OH-terminated amorphous SiO2 (4.1 OH nm⁻²), surface O atom (bonded to Si, and to B of the adsorbate; 0.8 Å below the adsorbate-free surface's top heavy atom; one of 2 alike) beside the adsorbed product of the step O-H* + O-BCl2* → (O)2BCl* + HCl (earlier: BCl3 binds at O-H and loses Cl as HCl), coverage = 0.69/nm2 by r2SCAN on r2SCAN+rVV10 geometries (remark: one small patch, and a learned potential made the glass; the surface is metastable, as it has a lower form; the product may have lower forms) -> Bader charge of O (ground state) -1.61 e, Bader charge of O (with the core hole, counting its charge) -0.90 e, range of the initial-state O 1s shifts over the like atoms (highest less lowest) 0.10 eV